DFT results

Calculations on Sb-121 Mossbauer data on ordered Ca4Sb2.5As0.5 (I-4) with r2SCAN+rVV10 yield a mean isomer shift against InSb of 0.98 mm/s. Calculations on Sb-121 Mossbauer data on Sb7O6F9 (Aem2) with r2SCAN+rVV10 yield a mean isomer shift against InSb of -5.68 mm/s. Calculations on the 121Sb Mössbauer spectrum of orthorhombic Sb2Se3 (Pnma) with r2SCAN+rVV10 yield a mean isomer shift against InSb of -5.96 mm/s. With r2SCAN+rVV10, we obtain for Sb-121 Mossbauer data on Bi5Sb7 (bismuth antimonide) (Cm) a mean isomer shift against InSb of -2.22 mm/s.